hexagonal Y$_3$NiAl$_3$Ge$_2$ (P$\bar{6}$2m) by DFT (r2SCAN) => plasma energy (a) 3.4 eV, plasma energy (c) 2.8 eV
hexagonal MoNiP (P$\bar{6}$2m) by DFT (r2SCAN) => plasma energy (a) 2.7 eV, plasma energy (c) 2.7 eV
hexagonal BaIr$_2$In$_9$ (P6/mmm) by PBEsol with spin–orbit coupling => plasma energy 2.5 eV, root mean square Fermi speed 0.61 ×10⁶ m/s, coupling weighted logarithmic mean phonon energy 7.4 meV, coupling weighted root mean square phonon energy 10 meV, lambda times mean square phonon energy 22 meV², phonon energy below which half of lambda lies 7.8 meV
rhombohedral Zr$_2$InN (R$\bar{3}$m) by DFT (r2SCAN) => plasma energy (a) 4.0 eV, plasma energy (c) 3.8 eV
cubic YNi$_4$In (F$\bar{4}$3m) by DFT (r2SCAN) => plasma energy 3.2 eV, root mean square Fermi speed 0.29 ×10⁶ m/s, coupling weighted logarithmic mean phonon energy 17 meV, coupling weighted root mean square phonon energy 19 meV, lambda times mean square phonon energy 79 meV², phonon energy below which half of lambda lies 16 meV
orthorhombic V$_3$CP (Cmcm) by DFT (r2SCAN) => plasma energy (a) 3.6 eV, plasma energy (b) 2.8 eV, plasma energy (c) 4.5 eV
rhombohedral Ti$_2$CN (R$\bar{3}$m) by DFT (r2SCAN) => plasma energy (a) 6.4 eV, plasma energy (c) 6.2 eV
ZrGa2 (Cmmm) by DFT (r2SCAN) => plasma energy 4.2 eV, root mean square Fermi speed 0.63 ×10⁶ m/s, states of both spins at Fermi level 0.30 per eV per atom, electron phonon coupling lambda 0.31, transport electron phonon coupling 0.33, phonon energy below which half of the transport coupling lies 16 meV
tetragonal Y$_5$GaSe$_4$ (I4/m) by DFT (r2SCAN) => plasma energy 3.8 eV, root mean square Fermi speed 0.66 ×10⁶ m/s, states of both spins at Fermi level 0.31 per eV per atom, electron phonon coupling lambda 0.29, transport electron phonon coupling 0.35, phonon energy below which half of the transport coupling lies 16 meV
orthorhombic EuPdIn$_2$ (Cmcm) by DFT-PBEsol => plasma energy (carriers by spin, majority) 2.4 eV, states at Fermi level (carriers by spin, majority) 0.48 per eV per atom, electron phonon coupling lambda (carriers by spin, majority) 0.20, transport electron phonon coupling (carriers by spin, majority) 0.22, plasma energy (carriers by spin, minority) 3.1 eV, states at Fermi level (carriers by spin, minority) 0.19 per eV per atom
tetragonal LaPtGa$_6$ (P4/mmm) by DFT (r2SCAN) => plasma energy (a) 5.2 eV, plasma energy (c) 3.7 eV
tetragonal titanium diantimonide (I4/mcm) by PBEsol with spin–orbit coupling => plasma energy 1.6 eV, root mean square Fermi speed 0.33 ×10⁶ m/s, states of both spins at Fermi level 0.20 per eV per atom, electron phonon coupling lambda 0.10, transport electron phonon coupling 0.11, phonon energy below which half of the transport coupling lies 15 meV
Ba2PdCuP2 (P-6m2) by DFT (r2SCAN) => plasma energy 3.3 eV, root mean square Fermi speed 0.66 ×10⁶ m/s, states of both spins at Fermi level 0.22 per eV per atom, electron phonon coupling lambda 0.30, transport electron phonon coupling 0.31, phonon energy below which half of the transport coupling lies 12 meV
hexagonal Y$_3$Pd$_2$AgIn$_3$ (P$\bar{6}$2m) by DFT (r2SCAN) => plasma energy 3.6 eV, root mean square Fermi speed 0.45 ×10⁶ m/s, states of both spins at Fermi level 0.56 per eV per atom, electron phonon coupling lambda 0.38, transport electron phonon coupling 0.44, phonon energy below which half of the transport coupling lies 12 meV
hexagonal Zr$_4$InSnC$_2$ (P$\bar{6}$m2) by DFT (r2SCAN) => plasma energy 3.9 eV, root mean square Fermi speed 0.58 ×10⁶ m/s, coupling weighted logarithmic mean phonon energy 20 meV, coupling weighted root mean square phonon energy 30 meV, lambda times mean square phonon energy 260 meV², phonon energy below which half of lambda lies 20 meV
rhombohedral Y$_2$VIr$_3$ (R$\bar{3}$m) by DFT (r2SCAN) => plasma energy 4.6 eV, root mean square Fermi speed 0.51 ×10⁶ m/s, coupling weighted logarithmic mean phonon energy 18 meV, coupling weighted root mean square phonon energy 21 meV, lambda times mean square phonon energy 140 meV², phonon energy below which half of lambda lies 18 meV
hexagonal CaBi (P6$_3$/mmc) by PBEsol with spin–orbit coupling => plasma energy 4.3 eV, root mean square Fermi speed 0.96 ×10⁶ m/s, states of both spins at Fermi level 0.25 per eV per atom, electron phonon coupling lambda 0.24, transport electron phonon coupling 0.30, phonon energy below which half of the transport coupling lies 9.7 meV
cubic Ca$_6$Sn$_2$ON (Fm$\bar{3}$m) by PBEsol with spin–orbit coupling => plasma energy 2.6 eV, root mean square Fermi speed 0.34 ×10⁶ m/s, states of both spins at Fermi level 0.49 per eV per atom, electron phonon coupling lambda 0.22, transport electron phonon coupling 0.27, phonon energy below which half of the transport coupling lies 15 meV
Hf6Al2N (Fm-3m) by DFT (r2SCAN) => plasma energy 2.3 eV, root mean square Fermi speed 0.20 ×10⁶ m/s, states of both spins at Fermi level 0.97 per eV per atom, electron phonon coupling lambda 1.00, transport electron phonon coupling 0.99, phonon energy below which half of the transport coupling lies 12 meV
tetragonal BaCu$_2$As$_2$ (I4/mmm) by DFT (r2SCAN) => plasma energy 4.3 eV, root mean square Fermi speed 0.53 ×10⁶ m/s, coupling weighted logarithmic mean phonon energy 6.3 meV, coupling weighted root mean square phonon energy 10 meV, lambda times mean square phonon energy 120 meV², phonon energy below which half of lambda lies 5.8 meV
tetragonal Ta$_3$W (P4/mmm) by DFT (r2SCAN) => plasma energy 8.2 eV, root mean square Fermi speed 0.67 ×10⁶ m/s, states of both spins at Fermi level 0.99 per eV per atom, electron phonon coupling lambda 0.70, transport electron phonon coupling 0.66, phonon energy below which half of the transport coupling lies 15 meV
cubic NdTl$_3$ (Pm$\bar{3}$m) by DFT (r2SCAN) => plasma energy 6.0 eV, root mean square Fermi speed 0.89 ×10⁶ m/s, coupling weighted logarithmic mean phonon energy 7.3 meV, coupling weighted root mean square phonon energy 8.5 meV, lambda times mean square phonon energy 42 meV², phonon energy below which half of lambda lies 7.2 meV
tetragonal Y$_3$Au$_2$ (P4/mbm) by PBEsol with spin–orbit coupling => plasma energy 1.6 eV, root mean square Fermi speed 0.17 ×10⁶ m/s, states of both spins at Fermi level 0.83 per eV per atom, electron phonon coupling lambda 0.44, transport electron phonon coupling 0.46, phonon energy below which half of the transport coupling lies 9.1 meV
cubic HfRuIrIn (F$\bar{4}$3m) by DFT (r2SCAN) => plasma energy 1.6 eV, root mean square Fermi speed 0.39 ×10⁶ m/s, coupling weighted logarithmic mean phonon energy 16 meV, coupling weighted root mean square phonon energy 20 meV, lambda times mean square phonon energy 13 meV², phonon energy below which half of lambda lies 19 meV